First-principles data

- Ta3Al5 (space group No. 47), shear strain of +3% between the [010] and [001] directions: r²SCAN mean distance to the nearest neighbour 2.754 Å, shortest distance from Al to its first shell of neighbours 2.720 Å, longest distance from Al to its first shell of neighbours 3.039 Å
- Hf2TiVO8 (space group No. 10), shear strain of +3% between the [001] and [010] directions: PBE mean distance to the nearest neighbour 1.978 Å, shortest distance from O to its first shell of neighbours 1.908 Å, longest distance from O to its first shell of neighbours 2.118 Å
- PbSiCl6 (space group No. 149), shear strain of +2.25% between the [11-20] and [0001] directions: PBE+D3(BJ) mean distance to the nearest neighbour 2.319 Å, shortest distance from Pb to its first shell of neighbours 2.883 Å, longest distance from Pb to its first shell of neighbours 2.888 Å
- Mg2Cd4ZnSe7 (space group R3m), +3% uniaxial strain along [0001], other dimensions held: PBEsol mean distance to the nearest neighbour 2.595 Å, shortest distance from Zn to its first shell of neighbours 2.474 Å, longest distance from Zn to its first shell of neighbours 2.552 Å
- GaAlNAs (space group No. 25), shear strain of +3.6% between the [001] and [100] directions: PBE mean distance to the nearest neighbour 2.107 Å, shortest distance from N to its first shell of neighbours 1.968 Å, longest distance from N to its first shell of neighbours 2.115 Å
- GaAl3N4 (space group Pm), -3% uniaxial strain along [100], other dimensions held: PBE mean distance to the nearest neighbour 1.890 Å, shortest distance from Al to its first shell of neighbours 1.874 Å, longest distance from Al to its first shell of neighbours 1.900 Å
- ZrRuGe2Si2 (space group No. 5), [010] axis strained by -3%, remaining dimensions unchanged: PBEsol mean distance to the nearest neighbour 2.627 Å, shortest distance from Zr to its first shell of neighbours 2.628 Å, longest distance from Zr to its first shell of neighbours 2.766 Å
- Ti3CN2 (space group No. 164), shear strain of +4.5% between the [0001] and [11-20] directions: PBE mean distance to the nearest neighbour 2.093 Å, shortest distance from C to its first shell of neighbours 2.104 Å, longest distance from C to its first shell of neighbours 2.160 Å